TiO₂ (anatase, 8 f.u.) with In on 1 of the Ti sites and F on 1 of the O sites, lowest arrangement found, stress-free; r2SCAN+rVV10 (remark: this method missed its lab check; these methods wrongly put other TiO2 phases below rutile); energy relative to the rutile phase 37.3 meV per formula unit
alpha-PbO₂-type polymorph of TiO₂ with 1 indium and 1 vanadium co-substituted for titanium in every 8 formula units, lowest arrangement found, stress-free; DFT (PBEsol) (remark: the same calculation in r2SCAN+rVV10 missed its lab check; these methods wrongly put other TiO2 phases below rutile; the α-PbO2-type cell's phonons weren't tested); energy relative to the rutile phase -44.3 meV per formula unit
Al-doped anatase TiO₂ with 1 Al on the Ti sublattice and 1 Li at interstitial sites per 8 f.u., lowest arrangement found, stress-free; r2SCAN+rVV10 (remark: this method missed its lab check; these methods wrongly put other TiO2 phases below rutile); energy relative to the rutile phase -51.9 meV per formula unit
anatase-type TiO₂ with Ti-site co-doping by 1 Al and 1 Ta per 8 formula units, lowest arrangement found, stress-free; DFT (PBEsol) (remark: the same calculation in r2SCAN+rVV10 missed its lab check; these methods wrongly put other TiO2 phases below rutile); energy relative to the rutile phase -57.7 meV per formula unit
8-formula-unit cell of α-PbO₂-phase TiO₂ containing 2 In and 2 Ta in place of Ti atoms, lowest arrangement found, stress-free; HSE06 on r2SCAN+rVV10 geometries (remark: the same calculation in r2SCAN+rVV10 missed its lab check; these methods wrongly put other TiO2 phases below rutile; the α-PbO2-type cell's phonons weren't tested); energy relative to the rutile phase -83.4 meV per formula unit
α-PbO2-type TiO2 with 1 N for O and 1 F for O in 16 formula units, lowest arrangement found, stress-free; r2SCAN+rVV10 (remark: this method missed its lab check; these methods wrongly put other TiO2 phases below rutile; the α-PbO2-type cell's phonons weren't tested); energy relative to the rutile phase -18.8 meV per formula unit
anatase TiO2 with 1 N for O and 1 interstitial H in 16 formula units, lowest arrangement found, stress-free; r2SCAN+rVV10 (remark: this method missed its lab check; the rutile cell can't hold a distortion that may lower it; these methods wrongly put other TiO2 phases below rutile); energy relative to the rutile phase -7.2 meV per formula unit
α-PbO₂-like TiO₂ with Te occupying 1 of the Ti sites in 16 formula units, stress-free; DFT (PBEsol) (remark: the same calculation in r2SCAN+rVV10 missed its lab check; these methods wrongly put other TiO2 phases below rutile; the α-PbO2-type cell's phonons weren't tested); energy relative to the rutile phase -22.5 meV per formula unit
lanthanum- and vanadium-doped TiO₂ anatase (1 La and 1 V in place of titanium in 8 formula units), lowest arrangement found, stress-free; DFT (PBEsol) (remark: the same calculation in r2SCAN+rVV10 missed its lab check; the rutile cell is partly reconstructed; these methods wrongly put other TiO2 phases below rutile); energy relative to the rutile phase -68.8 meV per formula unit
α-PbO2-type TiO2 with 1 Ba for Ti and 1 O vacancy in 16 formula units, lowest arrangement found, stress-free; DFT-LDA (remark: the same calculation in r2SCAN+rVV10 missed its lab check; the rutile cell is partly reconstructed; the rutile cell can't hold a distortion that may lower it; the α-PbO2-type cell is partly reconstructed; these methods wrongly put other TiO2 phases below rutile; the α-PbO2-type cell's phonons weren't tested); energy relative to the rutile phase -47.3 meV per formula unit
α-PbO2-type TiO2 with 1 Be for Ti and 1 W for Ti in 8 formula units, lowest arrangement found, stress-free; r2SCAN+rVV10 (remark: this method missed its lab check; the rutile cell is partly reconstructed; the α-PbO2-type cell is partly reconstructed; these methods wrongly put other TiO2 phases below rutile; the α-PbO2-type cell's phonons weren't tested); energy relative to the rutile phase -23.9 meV per formula unit
16-formula-unit cell of α-PbO₂-phase TiO₂ containing 1 Al and 1 P in place of Ti atoms, lowest arrangement found, stress-free; DFT-LDA (remark: the same calculation in r2SCAN+rVV10 missed its lab check; the rutile cell can't hold a distortion that may lower it; these methods wrongly put other TiO2 phases below rutile; the α-PbO2-type cell's phonons weren't tested); energy relative to the rutile phase -39.7 meV per formula unit
α-PbO₂-type (TiO₂)_16 cell with 1 × Sr_Ti and 1 × V_O, lowest arrangement found, stress-free; DFT (PBEsol) (remark: the same calculation in r2SCAN+rVV10 missed its lab check; the rutile cell is partly reconstructed; the rutile cell can't hold a distortion that may lower it; the α-PbO2-type cell is partly reconstructed; these methods wrongly put other TiO2 phases below rutile; the α-PbO2-type cell's phonons weren't tested); energy relative to the rutile phase -52.0 meV per formula unit
anatase TiO₂ with 2 Ti replaced by Zr in a supercell of 8 formula units, one quasi-random cell, stress-free; HSE06 on r2SCAN+rVV10 geometries (remark: the same calculation in r2SCAN+rVV10 missed its lab check; these methods wrongly put other TiO2 phases below rutile); energy relative to the rutile phase -95.3 meV per formula unit
brookite TiO2 with 4 Si for Ti in 8 formula units, one quasi-random cell, stress-free; HSE06 on r2SCAN+rVV10 geometries (remark: the same calculation in r2SCAN+rVV10 missed its lab check; these methods wrongly put other TiO2 phases below rutile; the brookite cell's phonons weren't tested); energy relative to the rutile phase -7.3 meV per formula unit
α-PbO2-type TiO2 with 3 Si for Ti in 8 formula units, one quasi-random cell, stress-free; HSE06 on r2SCAN+rVV10 geometries (remark: the same calculation in r2SCAN+rVV10 missed its lab check; these methods wrongly put other TiO2 phases below rutile; the α-PbO2-type cell's phonons weren't tested); energy relative to the rutile phase 59.3 meV per formula unit